DFT results

With HISS, we obtain for GeSi3 (Cm) a cell volume per atom of 20.5 Å³/atom.
Calculations on MgSnF6 (P312) with PBEsol+D3(BJ) yield a cell volume per atom of 12.3 Å³/atom.